Simulation summary

| Formula | Space group | Case | Method | Remark | Substitution energy [eV] |
|---|---|---|---|---|---|
| hexagonal Ti3C2Si | P6_3/mmc | Cr substitutional on Ti (3-fold site), 1 in every 24 substituted | r²SCAN | - | 1.99 |
| tetragonal Ca4Bi2O (calcium bismuth oxide) | I4/mmm | Se substitutional on Bi, 1 in every 10 substituted | BEEF-vdW | doubtful: it includes the strain energy of another functional's geometry | -0.86 |
| SrRu4Sb12 | Im-3 | Ge substituting for Sb, 1 in 24 | optB88-vdW | doubtful: it includes the strain energy of another functional's geometry | 0.59 |
| orthorhombic Fr2Pd3Te4 (francium palladium telluride) | Fmmm | Cs substitutional on Fr, 1 in every 8 substituted | GGA-PBEsol | - | -0.15 |